DFT results

Calculations on a (11-20)-oriented surface of Cu₂AgCo in R3m (d_slab = 7.8 Å) with r2SCAN yield a density of electronic states g(E) within roughly 0.2 eV on either side of the Fermi level of 0.420 states/eV per atom, a near-EF spin polarization of -19.96 % and a maximum site-projected spin moment of 2.067 μB.

With vdW-DF-cx, we obtain for a (001)-oriented surface of Au₂Mg₄Ca in P4₂/mnm (d_slab = 6.7 Å) (remark: doubtful) a density of electronic states g(E) within roughly 0.2 eV on either side of the Fermi level of 0.514 states/eV per atom.

Calculations on GaNi₂Y₂ in Immm with r2SCAN yield a density of electronic states g(E) within roughly 0.2 eV on either side of the Fermi level of 0.628 states/eV per atom.

Calculations on V₇Ge in I4/mmm with r2SCAN+SOC yield a density of electronic states g(E) within roughly 0.2 eV on either side of the Fermi level of 1.282 states/eV per atom.

With HSE06, we obtain for the (10-11) surface of Ti in P6/mmm (6.8 Å film) a density of electronic states g(E) within roughly 0.2 eV on either side of the Fermi level of 0.982 states/eV per atom.

With BEEF-vdW, we obtain for the (101) surface of Nb4VGa3 in I4/mcm (6.7 Å film) a density of electronic states g(E) within roughly 0.2 eV on either side of the Fermi level of 0.869 states/eV per atom.

With LDA, we obtain for a (110)-oriented surface of In₂Mg₄N in I4₁/amd (d_slab = 7.7 Å) (remark: doubtful) a density of electronic states g(E) within roughly 0.2 eV on either side of the Fermi level of 0.402 states/eV per atom.

Calculations on an ultrathin sheet of Ge₂Te₃ in P-31m (1-layer-thick film) with LDA yield a density of electronic states g(E) within roughly 0.2 eV on either side of the Fermi level of 0.525 states/eV per atom.

With r2SCAN, we obtain for a (110)-oriented surface of NiCo₄Fe₅ in P4/m (d_slab = 8.8 Å) a density of electronic states g(E) within roughly 0.2 eV on either side of the Fermi level of 0.595 states/eV per atom, a near-EF spin polarization of -50.69 % and a maximum site-projected spin moment of 3.294 μB.

Calculations on a (100)-oriented surface of Al₂Ga₂Mn₃ in C2/m (d_slab = 12.1 Å) with LDA yield a density of electronic states g(E) within roughly 0.2 eV on either side of the Fermi level of 0.707 states/eV per atom, a near-EF spin polarization of -33.89 % and a maximum site-projected spin moment of 3.591 μB.

Calculations on LaSb in P4/mmm with LDA (remark: doubtful) yield a density of electronic states g(E) within roughly 0.2 eV on either side of the Fermi level of 0.486 states/eV per atom and a Fermi velocity averaged over the Fermi surface of 3.678 10⁵ m/s.

With r2SCAN, we obtain for a (110)-oriented surface of MnW₂Ti in F-43m (d_slab = 8.6 Å) (remark: doubtful) a density of electronic states g(E) within roughly 0.2 eV on either side of the Fermi level of 0.827 states/eV per atom, a near-EF spin polarization of -14.76 % and a maximum site-projected spin moment of 3.577 μB.

With r2SCAN+SOC, we obtain for a (100)-oriented surface of InAg₄Au in Cmmm (d_slab = 4.1 Å) (remark: doubtful) a density of electronic states g(E) within roughly 0.2 eV on either side of the Fermi level of 0.414 states/eV per atom.

Calculations on Y2Pt2In3 in C2/m with PBEsol yield a density of electronic states g(E) within roughly 0.2 eV on either side of the Fermi level of 0.690 states/eV per atom, a Voigt–Reuss–Hill shear modulus of 33.43 GPa, an aggregate Young's modulus Y (VRH) of 90.38 GPa, a ν_VRH of 0.352, a longitudinal sound speed in the polycrystalline material of 3.816 km s⁻¹ and a transverse elastic wave velocity in the polycrystal of 1.825 km s⁻¹.

Calculations on a (110)-oriented surface of GaNi₄Pt₄ in I4/mmm (d_slab = 11.1 Å) with GAM yield a density of electronic states g(E) within roughly 0.2 eV on either side of the Fermi level of 1.212 states/eV per atom, a near-EF spin polarization of -60.54 % and a maximum site-projected spin moment of 0.697 μB.

Calculations on Ga₂Ni₂Sr in I4/mmm with LDA yield a density of electronic states g(E) within roughly 0.2 eV on either side of the Fermi level of 0.708 states/eV per atom.

With r2SCAN+rVV10, we obtain for a (100)-oriented surface of Cu₃Ni₂Y₂ in C2/m (d_slab = 13.2 Å) a density of electronic states g(E) within roughly 0.2 eV on either side of the Fermi level of 0.507 states/eV per atom.

With PBEsol, we obtain for a (10-11)-oriented surface of Cu₂YMg₄ in R-3m (d_slab = 12.2 Å) (remark: doubtful) a density of electronic states g(E) within roughly 0.2 eV on either side of the Fermi level of 0.423 states/eV per atom.

With LDA, we obtain for a (100) thin film of NiNbAs (thickness ~9 Å, P replacing the outermost As atoms) a density of electronic states g(E) within roughly 0.2 eV on either side of the Fermi level of 0.580 states/eV per atom.

Calculations on a (010)-oriented surface of NiPtGe₂ in P2₁/m (d_slab = 9.0 Å) with HSE06 yield a density of electronic states g(E) within roughly 0.2 eV on either side of the Fermi level of 0.329 states/eV per atom.

With PBEsol, we obtain for a (11-20)-oriented surface of BiSn₃Cu₂Au₂ in P3m1 (d_slab = 6.4 Å) (remark: doubtful) a density of electronic states g(E) within roughly 0.2 eV on either side of the Fermi level of 0.478 states/eV per atom.

With r2SCAN, we obtain for a (11-20)-oriented surface of Cu₂NiCo₄ in R3m (d_slab = 6.1 Å) a density of electronic states g(E) within roughly 0.2 eV on either side of the Fermi level of 0.672 states/eV per atom, a near-EF spin polarization of -58.14 % and a maximum site-projected spin moment of 2.119 μB.

With HISS, we obtain for a (010)-oriented surface of Zn₆CaSr₅ in Cmmm (d_slab = 8.0 Å) a density of electronic states g(E) within roughly 0.2 eV on either side of the Fermi level of 0.743 states/eV per atom.

Calculations on the (100) surface of RhCo2 in P4/nmm (10.3 Å film) with r2SCAN yield a density of electronic states g(E) within roughly 0.2 eV on either side of the Fermi level of 1.071 states/eV per atom, a near-EF spin polarization of -44.63 % and a maximum site-projected spin moment of 2.091 μB.

Calculations on a (110)-oriented surface of Au₂Ni in I4/mmm (d_slab = 8.0 Å) with HSE06 (remark: doubtful) yield a density of electronic states g(E) within roughly 0.2 eV on either side of the Fermi level of 0.522 states/eV per atom.

With PBEsol, we obtain for a (110)-oriented surface of PtZr₂Mg in P4mm (d_slab = 11.7 Å) a density of electronic states g(E) within roughly 0.2 eV on either side of the Fermi level of 0.733 states/eV per atom.

With r2SCAN+SOC, we obtain for the (100) surface of V3Mo8 in C2/m (4.7 Å film) a density of electronic states g(E) within roughly 0.2 eV on either side of the Fermi level of 0.958 states/eV per atom.

Calculations on the (010) surface of Ti2Cu3Al in Cmmm (12.7 Å film) with AM05 yield a density of electronic states g(E) within roughly 0.2 eV on either side of the Fermi level of 0.916 states/eV per atom, a near-EF spin polarization of 5.10 % and a maximum site-projected spin moment of 0.536 μB.

Calculations on a (101)-oriented surface of PtCo in I4₁/amd (d_slab = 10.0 Å) with HSE06 (remark: doubtful: the cells may be in different spin or electronic states, so their differences needn't come from the stated change) yield a density of electronic states g(E) within roughly 0.2 eV on either side of the Fermi level of 0.257 states/eV per atom, a near-EF spin polarization of -1.23 % and a maximum site-projected spin moment of 2.495 μB.

With HSE06, we obtain for a (0001)-oriented surface of Mo₂W₂Ta in R-3m (d_slab = 9.1 Å) a density of electronic states g(E) within roughly 0.2 eV on either side of the Fermi level of 0.573 states/eV per atom.

Calculations on the (110) surface of CoNiCu in P4mm (3.5 Å film) with PBEsol yield a density of electronic states g(E) within roughly 0.2 eV on either side of the Fermi level of 1.376 states/eV per atom, a near-EF spin polarization of -65.82 % and a maximum site-projected spin moment of 1.850 μB.

With optB88-vdW, we obtain for a (010)-oriented surface of Al₄Mg₂Sr₃ in C2/m (d_slab = 7.2 Å) a density of electronic states g(E) within roughly 0.2 eV on either side of the Fermi level of 0.611 states/eV per atom.